First-principles data

compound	symmetry	case	theory	remark	result
Al(CH2CHCH2)(CH3)* → Al(CH2CHCH2)* + CH3* on Al/Ni-terminated NiAl(110)	-	-	RPBE//rev-vdW-DF2	this method puts whole depositions too far uphill	ΔE of reaction with adsorbates at infinite separation 0.53 eV
gas-phase dissociative ionization e⁻ + ZrCpH → ZrCp⁺ + H + 2 e⁻	-	-	B2GP-PLYP-D3(BJ)//ωB97X-D3(BJ)	not checked against measurements	thermochemical threshold E_th(0 K) 8.57 eV
free pair of neutral iron and ruthenium atoms	-	for the lowest-energy unrestricted determinant found	scalar-relativistic r2SCAN	-	net number of unpaired electrons at 1.5 Å 2; net number of unpaired electrons at 1.6 Å 4; net number of unpaired electrons at 1.8 Å 4; net number of unpaired electrons at 2 Å 6
Al2LiRh	Fm-3m	cell and coordinates from the r²SCAN meta-GGA	r2SCAN + Boltzmann transport with a constant mean free path	this method missed its lab check	295 K ordinary Hall coeff. (low field, − for electrons, + for holes) 0.588 ×10⁻¹⁰ m³/C
carbon outdiffusion at the palladium (111) surface	-	1.7 C/nm², most stable site at 2.15–4.3 Å depth → most stable site at depth ≤ 2.15 Å	r2SCAN+rVV10 + harmonic transition-state theory on rescaled rev-vdW-DF2 geometries and vibrations	-	log₁₀(k/s⁻¹) at 200 °C -2.9; log₁₀(k/s⁻¹) at 300 °C -0.1; log₁₀(k/s⁻¹) at 400 °C 1.8
aqueous-phase scission of the silicon–germanium bond in Si(GeH3)(OH)2-GeH3 (a molecular model for SiGe) by H3PO4	-	plus 3 explicit H2O, etchant conc. 1 M, proceeding associatively	ωB97M-V/SMD//B3LYP-D4	this method missed its lab check; ωB97M-V's barriers for Ge and SiGe are far above those from measured etch rates	overall free-energy barrier ΔG‡ (25 °C, largest climb from the reactants or any earlier minimum) 79.7 kJ/mol; decadic logarithm of the Eyring–Polanyi rate per bond in s⁻¹ at 25 °C with etchant at 1 mol dm⁻³ -1.2; log10 of the dilute-limit bimolecular TST rate constant per bond in M⁻¹ s⁻¹ at 25 °C -1.2
TiN(111) with a full NH adlayer extending the nitrogen sublattice	-	Cl atom (in ClMoO2; bonded to Mo; accepting 2 H bonds from N) of the adsorbed product of the step N-H* + MoO2Cl2 → N-MoO2Cl* + HCl, surface coverage 1.08 nm⁻²	r2SCAN+rVV10	an idealized termination; the product may have lower forms	internuclear distance of the chlorine-molybdenum bond 2.31 Å; shortest HB length r_HB (H to acceptor, accepted from N–H) 2.53 Å; height along the surface normal, measured from the adsorbate-free slab's topmost heavy atom 3.0 Å
gaseous TiCp(OH)3	-	name: (cyclopentadienyl)trihydroxotitanium	ωB97M-V//ωB97X-D3(BJ)	-	Ti(3d) character of the attached electron's orbital at the anion's equilibrium geometry 82 %; O(2p) character of the attached electron's orbital at the anion's equilibrium geometry 5 %; share of the attached electron's orbital in the relaxed anion not accounted for by the isolated atoms' occupied shells 7 %; RMS radius of the excess-electron orbital in the relaxed anion 1.2 Å
WH2(cyclo[CCHCHCHCH])Cp adsorbed on W(110)	-	-	optB88-vdW//rev-vdW-DF2	the same calculation in rev-vdW-DF2 missed its lab check	formation energy w.r.t. W(s) + CH4(g) + H2(g) 7.22 eV
production of NH2⁻ plus BF by dissociative attachment of a free electron to vapor-phase BF(NH2)	-	-	r2SCAN-D4//ωB97X-D3(BJ)	not checked against measurements	thermochemical threshold E_th(0 K) 3.11 eV
AgCl(100)	-	reaction Ag(CH3)* → Ag vacancy + Ag(CH3)(g) at a top Ag atom (originally bonded to 4 Cl), 1.81 nm² cell	ωB97M-V//r2SCAN+rVV10	not checked against measurements; includes a rearrangement of the surface; the whole slab distorted, so it may not be the real surface	etch product desorption energy 2.12 eV
Si(111), with one H on each top Si atom, after replacing 5.2 H per nm² by I	-	removal of one surface atom as SiI(g), 1.15 nm² cell	r2SCAN+rVV10	not checked against measurements; an upper bound	removal energy of the most easily removed site found, with surface species providing any ligands 6.18 eV